the Bethe-Salpeter equation (on r2SCAN's bands, from HSE06's gap) gives AsCl$_5$ [No. 59] (gap: HSE06) an optical gap (first bright exciton, based on the HSE06 fundamental gap) of 1.80 eV.

the Bethe-Salpeter equation (on r2SCAN's bands, from HSE06's gap) predicts that TaGaSr$_2$O$_6$ [No. 148] (gap: HSE06) has an optical gap (first bright exciton, based on the HSE06 fundamental gap) of 5.28 eV.

the Bethe-Salpeter equation (on r2SCAN's bands, from HSE06's gap) predicts that TiAl$_3$ZnN$_5$ [No. 186] (gap: HSE06) has an optical gap (first bright exciton, based on the HSE06 fundamental gap) of 2.37 eV.

the Bethe-Salpeter equation (on r2SCAN's bands, from HSE06's gap) gives vacancy-ordered double perovskite Cs2HfBr6 [Fm-3m] (gap: HSE06) an optical gap (first bright exciton, based on the HSE06 fundamental gap) of 3.30 eV.

the Bethe-Salpeter equation (on r2SCAN's bands, from HSE06's gap) gives RbCsTe [No. 62] (gap: HSE06) an optical gap (first bright exciton, based on the HSE06 fundamental gap) of 2.41 eV.